Calculations on Ag2Ta4O11 [R-3c, rhombohedral] with HSE06 yield a static dielectric constant κ of 74.6. Calculations on the (31-3) facet of Pd5Au5In2 [C2/m, monoclinic] with r2SCAN yield a workfunction of 4.91 eV. Calculations on Sn5V3O12F [P63/m, hexagonal] with r2SCAN yield an E_form of -1.99 eV/atom. With r²SCAN+rVV10, we obtain for Na2CuAl7 [P4mm, tetragonal] a volume per atom of 19.4 A^3/atom.